Simulation summary

Calculations on one Kr atom in low-density amorphous SiO₂ (most stable site in a single supercell, center 3.5 Å from the nearest unperturbed host atom, shortest guest–host distance d(Kr–O) = 3.50 Å, static) with r2SCAN+rVV10 (remark: the glass is a bond-switching model) yield a highest harmonic normal-mode frequency of the gas species with the glass network fixed of 40 cm-1, a 2nd highest harmonic normal-mode frequency of the gas species with the glass network fixed of 20 cm-1 and a harmonic vibrational frequency of the guest's 3rd highest mode with the glass atoms frozen of 20 cm-1.